First-principles data

Within r²SCAN, Ni₂TbB₂C in I4/mmm, no. 139 is found to have an interband ε2 (3 eV) of 12 and an interband ε2 (5 eV) of 5.7.
Within r²SCAN, AgPd₄Y in F-43m, no. 216 is found to have an interband ε2 (0.5 eV) of 72, an interband ε2 (0.75 eV) of 47, an interband ε2 (1 eV) of 34, an interband ε2 (1.25 eV) of 28, an interband ε2 (1.5 eV) of 28 and an interband ε2 (2 eV) of 19.
BiPd₅Mg₂ in Pbam, no. 55 was studied in r²SCAN, where its interband ε2 (3 eV) equals 9.3 and its interband ε2 (5 eV) equals 5.8.
Within r²SCAN, In₈PtSc₂ in P4/mmm, no. 123 is found to have an interband ε2 (3 eV) of 16 and an interband ε2 (5 eV) of 5.5.
Mn₂CuO₆ in P-31m, no. 162 was studied in r2SCAN+U, where its interband ε2 (0.5 eV) equals 13, its interband ε2 (0.75 eV) equals 11, its interband ε2 (1 eV) equals 6.8, its interband ε2 (1.25 eV) equals 8.5, its interband ε2 (1.5 eV) equals 7.5 and its interband ε2 (2 eV) equals 5.8.
Within r²SCAN, Al₂AuTa in P4/mmm, no. 123 is found to have an interband ε2 (0.5 eV) of 28, an interband ε2 (0.75 eV) of 22, an interband ε2 (1 eV) of 19, an interband ε2 (1.25 eV) of 16, an interband ε2 (1.5 eV) of 17 and an interband ε2 (2 eV) of 14.
Within r²SCAN, anti-CdI2-type Ti2O in P-3m1 is found to have an interband ε2 (0.5 eV) of 19, an interband ε2 (0.75 eV) of 23, an interband ε2 (1 eV) of 27, an interband ε2 (1.25 eV) of 27, an interband ε2 (1.5 eV) of 24 and an interband ε2 (2 eV) of 19.
filled Re3B-type V₃PN was studied in r²SCAN, where its interband ε2 (0.5 eV) equals 101, its interband ε2 (0.75 eV) equals 75, its interband ε2 (1 eV) equals 61, its interband ε2 (1.25 eV) equals 35, its interband ε2 (1.5 eV) equals 33 and its interband ε2 (2 eV) equals 25.
Within r²SCAN, EuRu2P2 in I4/mmm is found to have an interband ε2 (3 eV) of 13 and an interband ε2 (5 eV) of 9.3.
Within r²SCAN, Ni5RhZn4 in P4/mmm is found to have an interband ε2 (0.5 eV) of 108, an interband ε2 (0.75 eV) of 43, an interband ε2 (1 eV) of 34, an interband ε2 (1.25 eV) of 29, an interband ε2 (1.5 eV) of 26 and an interband ε2 (2 eV) of 19.
Within r²SCAN, GaCu₃Y₄ in R-3m, no. 166 is found to have an interband ε2 (3 eV) of 11 and an interband ε2 (5 eV) of 7.9.
IrLuSi in Pnma, no. 62 was studied in r²SCAN, where its interband ε2 (3 eV) equals 12 and its interband ε2 (5 eV) equals 9.4.
AlRuCoSc in F-43m, no. 216 was studied in r²SCAN, where its interband ε2 (3 eV) equals 11 and its interband ε2 (5 eV) equals 13.
IrNiLa₂Ge₄ in Amm2, no. 38 was studied in r²SCAN, where its interband ε2 (3 eV) equals 11 and its interband ε2 (5 eV) equals 9.5.
Within r²SCAN, HfLaGe₃ in P6₃/mmc, no. 194 is found to have an interband ε2 (3 eV) of 18 and an interband ε2 (5 eV) of 11.
Within r2SCAN+rVV10, Ba6PSe2Cl3 in C2/m is found to have an interband ε2 (3 eV) of 1.7 and an interband ε2 (5 eV) of 2.8.
Pt₄NiCa₂Ge₃ in P-4m2, no. 115 was studied in r²SCAN, where its interband ε2 (0.5 eV) equals 72, its interband ε2 (0.75 eV) equals 34, its interband ε2 (1 eV) equals 30, its interband ε2 (1.25 eV) equals 26, its interband ε2 (1.5 eV) equals 27 and its interband ε2 (2 eV) equals 15.
Within r²SCAN, IrMgB in P6₂22, no. 180 is found to have an interband ε2 (0.5 eV) of 56, an interband ε2 (0.75 eV) of 17, an interband ε2 (1 eV) of 11, an interband ε2 (1.25 eV) of 14, an interband ε2 (1.5 eV) of 17 and an interband ε2 (2 eV) of 18.
PtIr₂ in P-3m1, no. 164 was studied in r²SCAN, where its interband ε2 (3 eV) equals 16 and its interband ε2 (5 eV) equals 5.5.
Al₃Cu₂IrZr₂Hf in Amm2, no. 38 was studied in r²SCAN, where its interband ε2 (3 eV) equals 13 and its interband ε2 (5 eV) equals 9.6.
Within r²SCAN, Pt₄Rh₄Mo in I4/mmm, no. 139 is found to have an interband ε2 (0.5 eV) of 119, an interband ε2 (0.75 eV) of 104, an interband ε2 (1 eV) of 89, an interband ε2 (1.25 eV) of 84, an interband ε2 (1.5 eV) of 69 and an interband ε2 (2 eV) of 41.
Within r²SCAN, Zn₅Y₆Si in Cmmm, no. 65 is found to have an interband ε2 (3 eV) of 13 and an interband ε2 (5 eV) of 5.0.
Zn₃AuNi₂Zr₃ in P-62m, no. 189 was studied in r²SCAN, where its interband ε2 (3 eV) equals 15 and its interband ε2 (5 eV) equals 7.7.
Within r²SCAN, Ru₆Ti₅Zr in Immm, no. 71 is found to have an interband ε2 (0.5 eV) of 17, an interband ε2 (0.75 eV) of 21, an interband ε2 (1 eV) of 20, an interband ε2 (1.25 eV) of 18, an interband ε2 (1.5 eV) of 20 and an interband ε2 (2 eV) of 36.
Y6SbS5 in C2/m was studied in r²SCAN, where its interband ε2 (0.5 eV) equals 55, its interband ε2 (0.75 eV) equals 41, its interband ε2 (1 eV) equals 18, its interband ε2 (1.25 eV) equals 8.4, its interband ε2 (1.5 eV) equals 4.9 and its interband ε2 (2 eV) equals 2.6.
Within r²SCAN, Pt₃MgLa₂Ge₄ in P-4m2, no. 115 is found to have an interband ε2 (3 eV) of 13 and an interband ε2 (5 eV) of 7.6.
Within r²SCAN, Zn₂AuLaGe in I4mm, no. 107 is found to have an interband ε2 (3 eV) of 15 and an interband ε2 (5 eV) of 8.0.
CoRhSi in P4/nmm was studied in r²SCAN, where its interband ε2 (0.5 eV) equals 54, its interband ε2 (0.75 eV) equals 43, its interband ε2 (1 eV) equals 35, its interband ε2 (1.25 eV) equals 27, its interband ε2 (1.5 eV) equals 22 and its interband ε2 (2 eV) equals 17.
Within r²SCAN, Al₂GaAu₄Y in R-3m, no. 166 is found to have an interband ε2 (0.5 eV) of 45, an interband ε2 (0.75 eV) of 48, an interband ε2 (1 eV) of 41, an interband ε2 (1.25 eV) of 36, an interband ε2 (1.5 eV) of 26 and an interband ε2 (2 eV) of 25.
Within r²SCAN, AlGa₃NiY in Cmcm, no. 63 is found to have an interband ε2 (3 eV) of 18 and an interband ε2 (5 eV) of 8.4.
AuPd₆Sb in P-6m2, no. 187 was studied in r²SCAN, where its interband ε2 (3 eV) equals 12 and its interband ε2 (5 eV) equals 5.4.
Within r²SCAN, Sn₃Rh₉Y₃Si₂ in P-62m, no. 189 is found to have an interband ε2 (3 eV) of 11 and an interband ε2 (5 eV) of 11.